First-principles data

amorphous InGaZnO4 of low density (5.24 g/cm³), Ga atom (bonded to 4 O; 3.62 Å from the defect) at an O vacancy holding one H (charge -1; as H on metal; the missing O was bonded to 2 In, 1 Ga and 1 Zn; nearest metals Zn at 1.8 Å, Ga at 1.9 Å, In at 2.0 Å, In at 2.6 Å and In at 3.8 Å)
functional: DFT (r2SCAN)
remark: such values missed their lab check; a learned potential made the glass; it may ionize in a larger cell; metals trap two of the electrons, and in HSE06 such forms are almost never as stable as charge +1
quadrupole coupling C_Q of ⁷¹Ga: 32.6 MHz
field-gradient asymmetry η: 0.39

amorphous-phase Ga2O3, Ga atom (bonded to 4 O at 1.78 to 1.95 Å), sample 2, generated by quenching, no defect introduced
functional: DFT (r2SCAN)
remark: such values missed their lab check; a learned potential made the glass
quadrupole coupling C_Q of ⁷¹Ga: 24.4 MHz
field-gradient asymmetry η: 0.38